With DFT (r2SCAN), we obtain for YPd2O4 (space group I41/a) a NN Pd–O separation of 2.00 Å and a NN Y–O separation of 2.32 Å. With r2SCAN with HSE06 band edges, we obtain for Cu-site Cr in Cu3Ga3SiSe8 (space group P-4, No. 81) (site 1a at 0 0 0) a no. of unpaired electrons for defect charge +1 of 4 and a no. of unpaired electrons for defect charge 0 of 5. With DD-RSH-CAM, we obtain for the H interstitial in BaY2O4 (barium yttrium oxide) (space group Pnma, No. 62) a transition level ε(1-/1+) measured from the VBM of 4.80 eV and a transition level ε(1-/1+) measured down from the CBM of 1.37 eV. Calculations on a random alloy of CuAl0.5Ga0.5S2 (space group I-42d) with DFT (r2SCAN) yield a formation energy per atom of -0.8 eV atom⁻¹. With DFT (r2SCAN), we obtain for the (111) surface of V6SiSb (space group Pm-3, No. 200) (outermost layer a half layer of Si, subsurface 3 V) a shift of the outer Si atoms toward the vacuum, relative to the slab midplane of -0.38 Å. With DFT (r2SCAN), we obtain for the (110) surface of rutile zinc difluoride (space group P42/mnm, No. 136) (outermost layer F, subsurface Zn2F2) a shift of the outer F atoms toward the vacuum, relative to the slab midplane of -0.01 Å. Calculations on Si-site P in Ag2CdSiTe2Se2 (space group C2, No. 5) with r2SCAN+rVV10 with HSE06 band edges (remark: further charges may be stable) yield a transition level ε(1-/1+) measured from the VBM of 0.88 eV and a transition level ε(1-/1+) measured down from the CBM of 0.45 eV. With DFT (r2SCAN), we obtain for the (0001) surface of BaPt3Au2 (space group P6/mmm) (ending in half a plane of BaAu2 over 3 Pt) a WF of 3.7 eV.